formula	space group	method	intraband plasma frequency [eV]	Fermi velocity vF (rms) [×10⁵ m/s]	bulk resistivity × electron mean free path [×10⁻¹⁶ Ω m²]	smallest principal plasma frequency [eV]	maximum plasma energy ħω_p [eV]	ρ0λ along the best axis [×10⁻¹⁶ Ω m²]
Y11Au4Al9	Cmmm, no. 65	r2SCAN	2.71	3.46	26.0	1.78	3.94	13.1
V7Rh6	R-3m, no. 166	r2SCAN	1.91	1.60	24.2	1.89	1.95	22.4
Hf2Mn2Al	P4/mbm	r2SCAN	3.85	4.02	14.5	3.13	4.99	9.32
Sr2YPd4Sb3	P-4m2, no. 115	r2SCAN	3.05	3.78	21.4	2.50	3.29	18.5